With r²SCAN, we obtain for Li₂ZnPdF₈ in Cmmm an energy of formation of -2.33 eV/atom.
With r2SCAN shifted to the HSE06 gap, we obtain for CaMgB₁₄ in Imma a calculated onset above band gap of 0.96 eV, an onset of direct absorption at 10 per μm of 3.18 eV, a direct absorption at 589 nm of 0.00 per μm and an efficiency of an ideal solar cell 0.5 μm thick by direct absorption of 8.3 %.
With r²SCAN, we obtain for Y2HfN3 in Immm (remark: metallic, and in good metals electrons carry most of the heat) an electronic thermal conductivity by Wiedemann Franz at 300 K of 46 W/(m K), a bulk over shear modulus of 1.34, a longitudinal sound speed of 7.02 km/s, a transverse sound speed of 4.29 km/s, a mean sound speed of 4.74 km/s, a Debye temperature of 594 K and a minimum lattice thermal conductivity of 1.5 W/(m K).
Calculations on CsNaHgF₆ in P312 with r²SCAN yield a nearest neighbours (Hg–F) of 2.08 Å, a nearest neighbours (Na–F) of 2.30 Å and a nearest neighbours (Cs–F) of 2.98 Å.
With r²SCAN, we obtain for UNiGe in Pnma an energy of formation of -0.52 eV/atom.
Calculations on YPd₃AuB in P6/mmm with r²SCAN yield an absorption of a small sphere in water (400 to 700 nm) of 21 μm²/μm³ and an absorption of a small sphere in water (700 to 1350 nm) of 4.7 μm²/μm³.
Calculations on Cs₂CaYbAs₂ in P4̄m2 with HSE yield a calculated band gap of 1.58 eV.
With r²SCAN, we obtain for MgRh₂Ir in Cmmm a states at Fermi level with spin-orbit coupling of 0.79 per eV per atom and a cohesive energy with spin-orbit coupling of 4.92 eV/atom.